DFT results

formula & space group & case & method & remark & result \\
\hline
Σ3 [1$\bar{1}$0] asymmetric tilt CSL boundary joining the (55$\bar{7}$) and ($\bar{1}$$\bar{1}$3) planes in diamond-cubic carbon & - & - & DFT (r2SCAN) & from thin grains and few k-points, so it can be tenths of an eV off; a lower structure may exist; may depend on the cell's size & position of the highest occupied level relative to the bulk valence band edge -0.30 eV; lowest unoccupied level relative to the bulk CBM -0.19 eV \\
amorphous InGaZnO4 & - & O atom (neighbours Ga at 1.85 Å (which has 4 O), In at 2.05 Å (5 O), Zn at 2.09 Å (5 O); 2.68 Å from the defect) at an O vacancy (charge +2; the missing O was bonded to 1 In, 1 Ga and 1 Zn; nearest metals Ga at 2.3 Å, In at 2.5 Å, Zn at 2.7 Å, Ga at 2.7 Å and Ga at 3.2 Å) & HSE06 on r2SCAN geometries & such values missed their lab check; a learned potential made the glass & ¹⁷O quadrupolar coupling constant C_Q 6.17 MHz; asymmetry parameter η of the electric field gradient tensor 0.42 \\
bare Mo(110) slab & - & reaction Mo(NMe2)4 → Mo(NMe2)3* + NMe2* (Mo(NMe2)4 = tetrakis(dimethylamido)molybdenum), 10 Pa gas pressure, 1.12 nm² cell & transition-state theory on optB88-vdW//r2SCAN+rVV10 & r2SCAN+rVV10 missed its lab check on sticking probabilities; a higher saddle may lie on the way; other bonds change too; the adsorbed molecule has a nearly broken bond & Arrhenius activation energy at 250 °C, relative to the adsorbed state 0.03 eV; log10(k/s⁻¹) from the adsorbed state at 250 °C 12.6 \\
tetragonal (P42/nmc) HfO2 with Sn on 3.12% of the cation sites and uncompensated vacancies on 3.12% of the O sites & - & stress-free, one quasi-random Hf31SnO62 cell & DFT (r2SCAN) & not checked against measurements; the tetragonal cell is distorted, and is tetragonal only on average; the cell is held, and may deform if free & mean electronic dielectric constant 4.96 \\
amorphous In-Ga-Zn-O (In:Ga:Zn = 1:3:6) & - & Zn atom (neighbours O at 1.93, 1.95, 1.99 and 2.03 Å; nearest metal Zn at 2.75 Å; 4.84 Å from the defect) at an O vacancy (charge +1; the missing O was bonded to 4 Zn; nearest metals Zn at 1.9 Å, Zn at 2.0 Å, Zn at 2.8 Å, Zn at 2.9 Å and Zn at 3.2 Å) & HSE06 on r2SCAN geometries & a learned potential made the glass; this form is never the stable one in HSE06 & site-projected s spin magnetisation (PAW sphere) 0.002 electrons; p-electron spin moment of the atom within its PAW sphere 0.002 electrons; d-orbital spin population in the atom's PAW sphere 0.001 electrons \\
m-HfO$_2$ & - & V$_{\mathrm{O}}$–V$_{\mathrm{O}}$ center, charge +1, spin 1/2, on the O site with 4 Hf at a mean 2.20 Å and the O site with 3 Hf at a mean 2.08 Å, about C1 symmetry, nucleus: Hf with 6 O at 2.04 to 2.22 Å, 6.28 Å from the atom with the most spin & r2SCAN on HSE06 geometries & hardly checked against measurements for such a metal; the orbital term is left out, and may be large; the isotropic part lacks core polarization & A$_{iso}$(¹⁷⁷Hf) 52.7 MHz; dipolar ¹⁷⁷Hf hyperfine coupling constant T (A∥ = a$_{iso}$ + 2T) 4.88 MHz \\
phosphosilicate glass (PSG) with P:Si = 1:8 (Si$_{32}$P$_4$O$_{74}$ model) & - & one CO2 molecule, closest guest–host pair C···O at 2.42 Å, in one cell's bottleneck, bounded by a ring of 12 Si plus 12 O and centred 2.03 Å from the nearest atom of the glass without the guest & PBE0-D3(BJ) on r2SCAN+rVV10 geometries & not checked against measurements; the glass is a bond-switching model & permeation activation energy E$_P$ (maximum along the most favorable pathway through the glass, measured from the free gas) 0.62 eV; percolation barrier for diffusion through the glass, measured from the deepest site 1.04 eV \\
reaction of adsorbed cyclo[C(CHCH$_3$)CHCHCHCH] with adsorbed O to adsorbed cyclo[C(CHCH$_2$)CHCHCHCH] and OH on Ru(0001) & - & - & optB88-vdW//rev-vdW-DF2 & not checked against measurements & surface reaction energy ΔE, each adsorbate in its own cell 0.43 eV \\
reaction [Cu(H$_3$SiO$_4$)(H$_2$O)$_5$]⁺ ⇌ [Cu(H$_3$SiO$_4$)(OH)(H$_2$O)$_3$] + H$_2$O + H⁺ in aqueous solution & - & ligand, in any protonation state: silicate & ωB97M-V/C-PCM//B3LYP-D4 with no outer waters and a literature proton hydration energy & the same calculation in ωB97M-V/SMD missed its lab check & pKa (25 °C) 5.8 \\
layered hexagonal (held flat) AlN with Y on 8.33% of the cation sites & - & stress-free, one quasi-random Al44Y4N48 cell & r2SCAN+rVV10 & - & mean Al charge state from Bader partitioning, positive for electron loss 2.52 e; mean Y charge state from Bader partitioning, positive for electron loss 1.96 e; mean N charge state from Bader partitioning, positive for electron loss -2.47 e \\
cyclic C(CH$_2$CH$_3$)CH$_2$CH$_2$CHCH adsorbed on the Co(0001) surface & - & - & rev-vdW-DF2 & - & minimum bond length from adsorbed-species carbon to surface cobalt 2.01 Å; longest C-C bond length in the adsorbate 1.54 Å \\
hydrogen–palladium neutral-atom pair in isolation & - & lowest-energy electronic solution found, vs. two non-interacting atoms & scalar-relativistic MP2 & not checked against measurements & interatomic potential at 0.05 Å 8671.2 eV; interatomic potential at 0.07 Å 5418.0 eV; interatomic potential at 0.1 Å 3156.2 eV; interatomic potential at 0.125 Å 2180.8 eV; interatomic potential at 0.15 Å 1581.3 eV; interatomic potential at 0.2 Å 928.1 eV \\
amorphous In-Zn oxide (In:Zn = 1:1) & - & Zn atom (bonded to 4 O; 2.75 Å from the defect) at interstitial H (charge -1; as a hydroxyl; nearest metals Zn at 2.5 Å, Zn at 2.5 Å, Zn at 2.6 Å, In at 2.6 Å and In at 2.6 Å) & LAK on r2SCAN geometries & such values missed their lab check; a learned potential made the glass; metals trap two of the electrons, and in HSE06 such forms are almost never as stable as charge +1 & electric quadrupole interaction constant C_Q(⁶⁷Zn) 42.4 MHz \\
O-deficient orthorhombic Pca2_1 HfO$_2$ with uncompensated vacancies on 1.56% of the O sites & - & (111) film, biaxial misfit strain -2%, Hf$_{32}$O$_{63}$ computational cell & r2SCAN+rVV10 & - & mass density ρ 10.820 g/cm3; effective polar phonon frequency 328 cm-1 \\
solid Si4O4Cl8 (SMILES Cl[Si]1(Cl)O[Si](Cl)(Cl)O[Si](Cl)(Cl)O[Si](Cl)(Cl)O1) & - & molecular solid, space group: P$\bar{1}$, formula units per primitive cell: 1 & rev-vdW-DF2 & this method missed its lab check on differences between like compounds; this functional's sublimation energies depend on the pseudopotentials & static sublimation energy without vibrational contributions 110.1 kJ mol⁻¹; sublimation enthalpy ΔH$_{sub}$ at 298 K 105.4 kJ mol⁻¹; ΔE (crystal → unrelaxed gas-phase molecules) 113.3 kJ mol⁻¹; monomer relaxation energy E(optimized) − E(crystal geometry) -3.2 kJ mol⁻¹ \\
gas-phase ion-pair formation e⁻ + CH2(SiMe3)2 → CH2SiMe3⁻ + SiMe3⁺ + e⁻ & - & parent molecule: bis(trimethylsilyl)methane & PBE0-D3(BJ)//ωB97X-D3(BJ) & not checked against measurements & thermochemical threshold at 0 K 9.30 eV \\
near-interfacial germanium vacancy in a SiO$_2$/Si$_{0.75}$Ge$_{0.25}$ heterostructure ((001) orientation, Si$_{0.75}$Ge$_{0.25}$ strained to match Si) & - & z = 2.1 Å into Si$_{0.75}$Ge$_{0.25}$, with z = 0 at interface 1, site surrounded by 1 Ge and 3 Si nearest neighbours & HISS & one site in one model; one charge is only metastable; the defect moves or rebonds away from this site; includes a wider rearrangement of the stack; the same calculation in HSE06 missed its lab check & defect transition level (+1/0) above E$_V$ of Si$_{0.75}$Ge$_{0.25}$ -0.05 eV \\
the gas-phase dissociation WCl5(NHMe2) → WCl4(NHMe2) + Cl & - & - & PBE0-D3(BJ)//ωB97X-D3(BJ) & not checked against measurements & BDE(0 K) 2.74 eV \\
gaseous Mo(O)Me & - & name: methyloxomolybdenum & binary-encounter-Bethe (BEB) theory on Hartree-Fock orbitals with an ωB97M-V threshold & not checked against measurements; Hartree-Fock's electronic state may differ from DFT's & total electron-impact ionization cross section at 50 eV 8.56 Å²; total electron-impact ionization cross section at 70 eV 9.09 Å²; total electron-impact ionization cross section at 100 eV 8.94 Å²; total electron-impact ionization cross section at 200 eV 7.27 Å²; total electron-impact ionization cross section at 500 eV 4.36 Å²; total electron-impact ionization cross section at 1000 eV 2.67 Å² \\
HfSiO4 & I41/amd & B on Si's site, charge -1 & DFT (r2SCAN) & - & O Bader charge (mean of 4 atoms, 1.5 Å from defect centre) -1.42 e; Hf Bader charge (mean of 2 atoms, 2.8 Å from defect centre) 2.73 e; O Bader charge (mean of 4 atoms, 3.3 Å from defect centre) -1.48 e; Hf Bader charge (mean of 4 atoms, 3.5 Å from defect centre) 2.73 e; atoms-in-molecules (AIM) charge of one oxygen atom 3.5 Å from the defect's center -1.48 e; atoms-in-molecules (AIM) charge of one silicon atom 3.6 Å from the defect's center 3.19 e \\
RuAl & #221 & freestanding (100) thin film (t = 1.04 nm), thickness 7 atomic layers, two Al-terminated surfaces, plus an ordered top-side F adlayer, areal density 5.6 at./nm² & RPBE on rescaled r2SCAN geometries & this method missed its lab check on elements' work functions & WF (avg. of top and bottom faces) 4.60 eV \\
hydroxylated (101) surface of α-cristobalite SiO$_2$, 4.9 OH nm⁻², all single silanols & - & reaction O-Ru(EtCp)* + H2O + H2O → O-Ru(OH)* + EtCpH + H2O (co-reactant's ligand exchange; following O-H* + Ru(EtCp)(dmpd) → O-Ru(EtCp)* + Hdmpd; the grafted Ru is bonded to one O and one OH of the surface; dmpd = 2,4-dimethylpentadienyl), periodic surface cell, 1.63 nm² & ωB97M-V//r2SCAN+rVV10 & r2SCAN+rVV10 missed its lab check on barriers; a lower path may exist; a spin crossing wasn't calculated & ΔE‡ (from the adsorbed state) 1.82 eV; transition state energy with respect to the isolated reactants 0.29 eV \\
ZnO & #186 & basal Shockley partial with an angle of 30° between its Burgers vector and line direction, Burgers vector 1/3⟨1-100⟩, line along ⟨11-20⟩, glide plane (0001), core structure: glide set, unreconstructed, dipole array with cores 15 Å apart & HSE06 on r2SCAN geometries & not checked against measurements & average line energy of the O- and Zn-terminated dislocation cores, sum of core, elastic strain and fault terms 0.426 eV/Å \\
oxygen vacancy near the a-ZrO$_2$/a-Al$_2$O$_3$ interface & - & site in the amorphous Al$_2$O$_3$ film, 4.2 Å off interface 2, CN = 3 (Al), electron chemical potential at the a-ZrO$_2$ VBM, with respect to O$_2$ molecules & DFT (r2SCAN) & one site in one model; includes a wider rearrangement of the stack; a lower structure may be missing; not checked against measurements & formation energy of the +2 charge state -0.58 eV \\